Computed values

According to PBEsol, a (11-20) slab of LiInS<sub>2</sub> (lithium thioindate) (R3m, No. 160) (3.8 Å thin film) has an ionization energy of 6.42 eV.